Formula  Functional  Remark  φ<sub>Bn</sub> [eV]  φ<sub>Bp</sub> [eV]
zirconium nitride in contact with silicon(001)  r²SCAN with HSE06 band edges  this method failed a lab check: a barrier's change between two nitrides or other such compounds on Si or Ge  0.323  0.796
aluminum arsenide (110) with a scandium diboride (10-11) overlayer  r²SCAN+rVV10 with HSE06 band edges  this method failed a lab check: a barrier's change between two metals on one substrate  0.882  1.10
Ca<sub>3</sub>SiO(100) with a molybdenum disilicide (001) overlayer, lattice match 2  r²SCAN+rVV10 with HSE06 band edges  this method failed a lab check: a barrier's change between two metals on one substrate  0.472  0.0819
silver gallium sulfide (110) with a TaNi<sub>2</sub>(001) overlayer  r²SCAN+rVV10 with HSE06 band edges  this method failed a lab check: a barrier's change between two metals on one substrate  0.350  1.92
cubic strontium zirconate (100) with a tungsten monoboride (001) overlayer  r²SCAN+rVV10 with HSE06 band edges  this method failed a lab check: a barrier's change between two metals on one substrate  1.94  2.91
AlO<sub>2</sub>H(100) with a palladium diarsenide (100) overlayer  r²SCAN+rVV10 with HSE06 band edges  this method failed a lab check: a barrier's change between two metals on one substrate  4.77  3.08
P63/mmc VP(10-10) on P4/nmm Ba2OTe(001)  r²SCAN+rVV10 with HSE06 band edges  this method failed a lab check: a barrier's change between two metals on one substrate  1.47  0.947
scandium fluoride (100) with an YPd<sub>3</sub>(100) overlayer  r²SCAN+rVV10 with HSE06 band edges  this method failed a lab check: a barrier's change between two metals on one substrate  1.32  7.48
Ba<sub>3</sub>P<sub>4</sub>(110) with a Co<sub>2</sub>Al<sub>9</sub>(001) overlayer  r²SCAN+rVV10 with HSE06 band edges  this method failed a lab check: a barrier's change between two metals on one substrate  0.205  0.865
monoclinic hafnium oxide (10-1) with a rhodium(100) overlayer  r²SCAN+rVV10 with HSE06 band edges  this method failed a lab check: a barrier's change between two metals on one substrate  2.56  3.10
Cmcm LaRh(010) on C2/m BiS2(10-1)  r²SCAN+rVV10 with HSE06 band edges  this method failed a lab check: a barrier's change between two metals on one substrate  0.0801  1.35
Pd2Si on ZnTe(110)  r²SCAN with HSE06 band edges  this method failed a lab check: a barrier's change between two contacts on one III–V crystal; this method failed a lab check: a barrier's change between two nitrides or other such compounds on Si or Ge  1.17  0.792
Y<sub>3</sub>Si<sub>5</sub> in contact with silicon(111), with interfacial Mo  r²SCAN with HSE06 band edges  this method failed a lab check: a barrier's change on adding atoms  0.376  0.743
InGaN<sub>2</sub>(010) [wurtzite (10-10)] with a rhenium(10-11) overlayer  r²SCAN+rVV10 with HSE06 band edges  this method failed a lab check: a barrier's change between two metals on one substrate  -0.236  1.83
strontium selenide (100) with a Nb<sub>5</sub>B<sub>6</sub>(010) overlayer  r²SCAN+rVV10 with HSE06 band edges  this method failed a lab check: a barrier's change between two metals on one substrate  0.260  2.68
hafnium trisulfide (001) with a gold(111) overlayer, lattice match 2  r²SCAN+rVV10 with HSE06 band edges  this method failed a lab check: a barrier's change between two metals on one substrate  0.117  1.82
cubic gallium nitride (110) with a ditantalum boride (101) overlayer  r²SCAN+rVV10 with HSE06 band edges  this method failed a lab check: a barrier's change between two metals on one substrate  0.515  2.49
I41/amd Sn(100) on Pm-3m BaZrO3(110)  r²SCAN+rVV10 with HSE06 band edges  this method failed a lab check: a barrier's change between two metals on one substrate  0.846  3.83
praseodymium oxysulfide (01-11) with a chromium monoboride (111) overlayer  r²SCAN+rVV10 with HSE06 band edges  this method failed a lab check: a barrier's change between two metals on one substrate; 4f levels left out  1.46  2.41
lanthanum phosphide (100) with a cobalt monosilicide (100) overlayer  r²SCAN+rVV10 with HSE06 band edges  this method failed a lab check: a barrier's change between two metals on one substrate  -0.360  0.434
AlInN<sub>2</sub>(010) [wurtzite (10-10)] with an YPt<sub>2</sub>(100) overlayer  r²SCAN+rVV10 with HSE06 band edges  this method failed a lab check: a barrier's change between two metals on one substrate  0.914  1.60
silica(001) [I-42d] with a lanthanum monoselenide (100) overlayer  r²SCAN+rVV10 with HSE06 band edges  this method failed a lab check: a barrier's change between two metals on one substrate  2.58  5.25
cubic zirconia(111) with an yttrium dihydride (111) overlayer  r²SCAN+rVV10 with HSE06 band edges  this method failed a lab check: a barrier's change between two metals on one substrate  0.675  4.32
P4/mbm Hf3Ge2(111) on Pmn21 Cu2ZnSiS4(110)  r²SCAN+rVV10 with HSE06 band edges  this method failed a lab check: a barrier's change between two metals on one substrate  1.53  1.17